Calculated properties

the reaction Rh(C2H4)2(acac)* → Rh(CH3C(O)CHC(CH2)O)(C2H4)2* + H* on Rh(211) precovered with 5.6 Al per nm², 1.78 nm² cell, acac: acetylacetonate
functional: harmonic transition-state theory on rev-vdW-DF2
remark: this method missed its lab check on clean surfaces' barriers; it may split as it lands; may be too fast, as any rise to the separated fragments isn't counted
200 °C forward rate constant, log10(k/s⁻¹): 9.4
300 °C forward rate constant, log10(k/s⁻¹): 9.7
400 °C forward rate constant, log10(k/s⁻¹): 10.0

formation of OH* and H* from H2O* on the Ir(111) slab with EtCp preadsorbed at a surface density of 1.9 nm⁻², cell cross-section 1.61 nm^2
functional: harmonic transition-state theory on r²SCAN+rVV10//rev-vdW-DF2
remark: the same calculation in rev-vdW-DF2 missed its lab check on clean surfaces' barriers
200 °C forward rate constant, log10(k/s⁻¹): 5.5
300 °C forward rate constant, log10(k/s⁻¹): 6.4
400 °C forward rate constant, log10(k/s⁻¹): 7.1
log10 kb (s⁻¹ per site, unit coverages) at 300 °C: 8.5
log10(sr) at 300 °C, with sr the reactive sticking coefficient without blocking by the layer: -3.2

reaction Mo(CH2CHCH2)Cp(CO)2* → Mo(CH2CCH2)Cp(CO)2* + H* on Mo(111)
functional: harmonic transition-state theory on r²SCAN+rVV10//rev-vdW-DF2
remark: the same calculation in rev-vdW-DF2 missed its lab check on barriers; the barrier may be far too high, as the path may not begin at the reactant's lowest pose
200 °C forward rate constant, log10(k/s⁻¹): 3.7
300 °C forward rate constant, log10(k/s⁻¹): 5.4
400 °C forward rate constant, log10(k/s⁻¹): 6.7
log10 kb (s⁻¹ per site, unit coverages) at 300 °C: -0.3
base-10 logarithm of the reactive sticking coefficient at 300 °C: 0.0

reaction Ru(acac)3* → Ru(CH3C(O)CHC(CH2)O)(acac)2* + H* on Ru(0001) precovered with 15.7 Zn per nm², 1.59 nm² cell, acac: acetylacetonate
functional: harmonic transition-state theory on r²SCAN+rVV10//rev-vdW-DF2
remark: the same calculation in rev-vdW-DF2 missed its lab check on clean surfaces' barriers; may be too fast, as any rise to the separated fragments isn't counted
200 °C forward rate constant, log10(k/s⁻¹): 1.7
300 °C forward rate constant, log10(k/s⁻¹): 3.5
400 °C forward rate constant, log10(k/s⁻¹): 4.8
base-10 logarithm of the reactive sticking coefficient at 300 °C: -9.9